DFT results

r2SCAN+rVV10 predicts that Tl9LaTe6 [#87] has a formation energy of -0.6 eV/atom.

As measured, HgO (montroydite, Pnma) has a formation enthalpy of -21.7 kcal/mol, or -0.471 eV/atom (red form). DFT-PBE predicts that HgO [F-43m] (no spin) has a formation energy of -0.2 eV/atom.

r2SCAN+U predicts that Cd2Ni3F12 [#148] has a formation energy of -2.2 eV/atom.

hybrid DFT (HSE06) gives LiRaSF [#129] a formation energy of -2.6 eV/atom.